Computed values

RbAlO2 (Fd-3m) | r2SCAN meta-GGA | magnetic moment 0.0 μB per atom
MnOBr (Pmmn) | r²SCAN+rVV10 | magnetic moment 1.3 μB per atom
NaK2Sb (P63/mmc) | r2SCAN meta-GGA | magnetic moment 0.0 μB per atom
LiBrO3 (P213) | r2SCAN meta-GGA | magnetic moment 0.0 μB per atom
SnFeLiO4 (Imma) | r²SCAN+U | magnetic moment 0.0 μB per atom
Al4GaGe3Te4 (Pmn21) | r²SCAN+rVV10 | magnetic moment 0.0 μB per atom
BiAgO2 (P21/m) | r²SCAN+rVV10 | magnetic moment 0.0 μB per atom
Th3BS (P3m1) | r²SCAN+rVV10 | magnetic moment 0.2 μB per atom
LuCBr (C2/m) | r²SCAN+rVV10 | magnetic moment 0.0 μB per atom
C49-TiSi2 | r2SCAN meta-GGA | magnetic moment 0.0 μB per atom
ScLiO2 (I41/amd) | rev-vdW-DF2 | magnetic moment 0.0 μB per atom
HfNF (Pbcm) | r2SCAN meta-GGA | magnetic moment 0.0 μB per atom